Within HSE06, the (11-20) surface of Hf2CN4 (P-3m1) (8.8 Å film) is found to have a specific surface energy of 1.41 J m-2.

Within PET-OMat-S (machine-learned potential), Ag3AsSe4 (Pmn21) is found to have a minimum optical phonon frequency ω_min at the Γ point (imaginary modes negative) of 19.64 1/cm.

Within HSE06, CsBaIrH6 (#216) (remark: doubtful) is found to have a harmonic mean of the directional hole effective masses of 8.893 m0.

A neutral missing iodine atom (site 2 of 4) in TlAlI4 (#14) (periodic cell with 24 atoms) was studied in LDA (remark: doubtful), where its computed max. energy gap near E_F equals 1.494 eV.

Within HSE06, a (11-20)-oriented RbPdF6 surface (#166) (thickness t = 7.7 Å) (remark: doubtful: the cells may be in different spin or electronic states, so their differences needn't come from the stated change) is found to have a density of electronic states g(E) within roughly 0.2 eV on either side of the Fermi level of 0.438 states/eV per atom.

Within r2SCAN, a neutral sulfur antisite on the copper site in Cu2Cr3SbS8 (#166) (relative to the pure elements, supercell of 28 atoms) is found to have a formation enthalpy of 2.99 eV.

L12 ZnPt3 (#221) was studied in PET-OMat-S (machine-learned potential), where its bulk modulus K equals 193 GPa.

Within HSE06, a neutral missing titanium atom in Ti4TaGe3 (#140) (periodic cell with 32 atoms) is found to have a density of electronic states g(E) within roughly 0.4 eV on either side of the Fermi level of 0.513 states/eV per atom.